DFT results

Ti3ReNi2 in P4/mmm, -1.5% uniaxial strain along [100] / MACE-MPA-0 (machine-learned potential) / energy relative to the unstrained cell: 1.580 meV/atom / uniaxial stress, positive in tension: -2.350 GPa
barium orthovanadate in No. 166, +1.5% uniaxial deformation along [1-100] / PET-OMAD-S (machine-learned potential) / energy relative to the unstrained cell: 0.780 meV/atom / uniaxial stress, positive in tension: 1.101 GPa
AgSc2AsSe2 in No. 119, +3% uniaxial deformation along [100] / optB86b-vdW / energy relative to the unstrained cell: 1.523 meV/atom / uniaxial stress, positive in tension: 0.555 GPa
lithium orthoniobate in No. 139, (110) biaxial strain, ε = -0.75% / PET-OMat-S+D3(BJ) (machine-learned potential) / energy relative to the unstrained cell: 0.751 meV/atom / mean in-plane stress, positive in tension: -1.799 GPa
Pb2Ge2STe3 in No. 160, (0001) biaxial strain, ε = +2.4% / LDA / energy relative to the unstrained cell: 7.830 meV/atom / mean in-plane stress, positive in tension: 1.879 GPa
lithium niobite (LiNbO2), +1% uniaxial deformation along [11-20] / r²SCAN / energy relative to the unstrained cell: 1.121 meV/atom / uniaxial stress, positive in tension: 4.115 GPa
RbTlIn2Cl4 in No. 10, (010) biaxial strain, ε = +3.6% / PBEsol / energy relative to the unstrained cell: 6.867 meV/atom / mean in-plane stress, positive in tension: 0.918 GPa
pyrochlore lutetium titanate, biaxially strained by +1% in the (001) plane, cell otherwise fixed / r²SCAN / energy relative to the unstrained cell: 3.509 meV/atom / mean in-plane stress, positive in tension: 4.841 GPa
zinc silicon nitride in No. 160, (10-10) biaxial strain, ε = -1.5% / rev-vdW-DF2 / energy relative to the unstrained cell: 5.386 meV/atom / mean in-plane stress, positive in tension: -5.452 GPa
GaAl2N3 in No. 129, (110) biaxial strain, ε = +1.2% / PET-OMat-S+D3(BJ) (machine-learned potential) / energy relative to the unstrained cell: 3.092 meV/atom / mean in-plane stress, positive in tension: 4.617 GPa
Ga2SeTe2 in No. 9, (010) biaxial strain, ε = -1.5% / r²SCAN / energy relative to the unstrained cell: 2.645 meV/atom / mean in-plane stress, positive in tension: -0.955 GPa
BeZnTe2 in No. 115, +1.6% uniaxial deformation along [110] / r²SCAN / energy relative to the unstrained cell: 1.001 meV/atom / uniaxial stress, positive in tension: 0.956 GPa
Ga2PbBr6 in No. 146, biaxially strained by -4.5% in the (0001) plane, cell otherwise fixed / SevenNet-0+D3(BJ) (machine-learned potential) / energy relative to the unstrained cell: 16.89 meV/atom / mean in-plane stress, positive in tension: -2.160 GPa
Si2GeSn in No. 160, (0001) biaxial strain, ε = +1.6% / PET-MAD-S 1.6 (machine-learned potential) / energy relative to the unstrained cell: 5.317 meV/atom / mean in-plane stress, positive in tension: 2.156 GPa
Ga2AlN2P in No. 156, (11-20) biaxial strain, ε = -2% / PET-OMAD-S (machine-learned potential) / energy relative to the unstrained cell: 9.448 meV/atom / mean in-plane stress, positive in tension: -5.680 GPa
Pb3SeTe2 in No. 71, (001) biaxial strain, ε = -1% / r²SCAN / energy relative to the unstrained cell: 1.832 meV/atom / mean in-plane stress, positive in tension: -0.906 GPa
K2TlCl3 in No. 71, (100) biaxial strain, ε = +1.5% / SevenNet-0 (machine-learned potential) / energy relative to the unstrained cell: 1.133 meV/atom / mean in-plane stress, positive in tension: 0.370 GPa
epsilon-tantalum mononitride in No. 189, (0001) biaxial strain, ε = +1.6% / r²SCAN (remark: doubtful) / energy relative to the unstrained cell: 12.62 meV/atom
ScInN2 in No. 59, -2% uniaxial deformation along [001] / PET-OMAD-S (machine-learned potential) / energy relative to the unstrained cell: 4.422 meV/atom / uniaxial stress, positive in tension: -6.040 GPa
VPd in No. 51, -0.75% uniaxial deformation along [100] / MEAM (force field) / energy relative to the unstrained cell: 0.566 meV/atom / uniaxial stress, positive in tension: -1.691 GPa
ScCo3B2 in No. 191, +3% uniaxial deformation along [11-20] / MACE-MPA-0 (machine-learned potential) / energy relative to the unstrained cell: 7.815 meV/atom / uniaxial stress, positive in tension: 8.006 GPa
BaAsF in No. 63, biaxially strained by +2% in the (001) plane, cell otherwise fixed / PBEsol / energy relative to the unstrained cell: 6.171 meV/atom / mean in-plane stress, positive in tension: 2.041 GPa
2-MnP4 in P-1, -2% biaxial strain in the (010) plane / LDA / energy relative to the unstrained cell: 15.93 meV/atom / mean in-plane stress, positive in tension: -9.500 GPa
Heusler ScPd2Sn in Fm-3m, +3% uniaxial strain along [001], other dimensions held / CHGNet 0.3.0 (machine-learned potential) / energy relative to the unstrained cell: 5.551 meV/atom / uniaxial stress, positive in tension: 3.114 GPa
RuGe2 in No. 12, -0.5% uniaxial deformation along [100] / HSE06 / energy relative to the unstrained cell: 0.410 meV/atom / uniaxial stress, positive in tension: -1.694 GPa
Ba3Sr3P3ICl2 in Cm, -3.6% biaxial strain in the (001) plane / PBEsol / energy relative to the unstrained cell: 16.78 meV/atom / mean in-plane stress, positive in tension: -2.319 GPa
SrTaP2O8 in C2/m, -1% biaxial strain in the (001) plane / PET-OMAD-S (machine-learned potential) / energy relative to the unstrained cell: 1.025 meV/atom / mean in-plane stress, positive in tension: -1.063 GPa
GeSi5 in No. 44, uniaxial ε_[001] = +3%, ε_⊥ = 0 / Tersoff (force field) / energy relative to the unstrained cell: 7.931 meV/atom / uniaxial stress, positive in tension: 4.085 GPa
Ta2ZnAl in No. 38, (001) biaxial strain, ε = +3% / PET-MAD-S 1.6 (machine-learned potential) / energy relative to the unstrained cell: 26.54 meV/atom / mean in-plane stress, positive in tension: 8.391 GPa
nickel dioxide in No. 186, (0001) biaxial strain, ε = -1.5% / rVV10 (remark: doubtful: it relaxed to a cell whose proportions differ from the given one's by over 8%) / energy relative to the unstrained cell: 5.790 meV/atom / mean in-plane stress, positive in tension: -6.259 GPa
FrTl2NbS4 in I-42m, -1.6% uniaxial strain along [110] / r²SCAN / energy relative to the unstrained cell: 0.098 meV/atom / uniaxial stress, positive in tension: -0.062 GPa
6H-SiC in P63mc, +1% biaxial strain in the (10-10) plane, other dimensions held / PBEsol+D3(BJ) / energy relative to the unstrained cell: 3.597 meV/atom / mean in-plane stress, positive in tension: 5.708 GPa